NiNaO2 [Cmcm, orthorhombic], FM by GGA-PBEsol -> a 2.839 angstrom, unit-cell edge length c 10.43 angstrom, crystal density 4.801 g/cc, ⟨d_NN⟩ 2.010 angstrom [experiment: NiNaO2 (monoclinic low-temperature form, C2/m): density 4.72 g/cm³]
TiMo [Cmmm], +1% uniaxial strain along [010], other dimensions held by SCAN -> D(E) averaged from about 0.2 eV below to about 0.2 eV above E_F 1.145 states/eV per atom, mean Fermi velocity ⟨v_F⟩ 4.466 10⁵ m/s